First-principles data

Formula; System; Functional; Remark; Result
amorphous HfSiO4; Cl on O's site, mean over sites; HSE06; "this method missed its lab check; a learned potential made the glass; only 2 of 6 sites gave a value"; "vertical trap level above the valence band edge for q = 0 → -1 5.88 eV; energy separation from the vertical 0 → -1 level up to the conduction band edge 0.03 eV"
a-Si₄₀N₄₀O₂₀; Sn on the Si site, ⟨…⟩ over sites; HSE06; "this method missed its lab check in oxides; a learned potential made the glass; only 1 of 6 sites gave a value"; "vertical trap level above the valence band edge for q = +1 → 0 1.96 eV; energy separation from the vertical +1 → 0 level up to the conduction band edge 2.75 eV; vertical trap level above the valence band edge for q = 0 → +1 -0.85 eV; energy separation from the vertical 0 → +1 level up to the conduction band edge 5.56 eV"